First-principles data

When HCOOH* → CHOH* + O* on Mo(110) precovered with 6.2 O/nm² (1.12 nm² surface supercell) is calculated with RPBE//rev-vdW-DF2 (remark: the barrier may be too high, as the path starts above the reactants' lowest state), the reverse activation barrier from the separately adsorbed products is 1.11 eV and the TS energy shift, covered minus clean surface, gas-referenced is 0.46 eV.